Computed values

trigonal Fe₃B₇O₁₃F boracite
functional: r2SCAN+U
mean Bader basin volume (Fe): 12.0 Å³
mean Bader basin volume (B): 1.2 Å³
mean Bader basin volume (O): 12.4 Å³
mean Bader basin volume (F): 15.7 Å³